Na4MnNiCl8 in P2/m / revPBE (remark: doubtful: it includes the strain energy of another functional's geometry) / excess enthalpy over a mechanical mixture of Pbam Na2MnCl4 and Pbam Na2NiCl4 1.004 meV per atom